Q: What does PBEsol give for Li4SnO4 (space group P-1)?
A: The calculated density is 3.742 g/cc, the mean NN distance is 1.949 Å, the lattice parameter a is 5.168 Å, the b is 5.303 Å, the length of lattice vector c is 7.856 Å and the mean distance d_avg of the 4 nearest atoms from the Sn site is 2.012 Å.

Q: What does PBEsol give for GeSn3O8 (space group C2/m)?
A: The calculated density is 6.729 g/cc, the mean NN distance is 1.968 Å, the lattice parameter a is 9.307 Å, the b is 6.269 Å, the length of lattice vector c is 4.710 Å and the β (conventional cell) is 90.22 °.